First-principles data

Task: estimate the PET-OMat-S (machine-learned potential) result for intermetallic NbRh2Al3 [#123].
Answer: elastic constant C44 107.4 GPa, VRH Poisson's ratio 0.281, polycrystalline longitudinal sound velocity 6.269 km s⁻¹, vt (polycrystal) 3.460 km s⁻¹ and ΘD (elastic) 469.1 K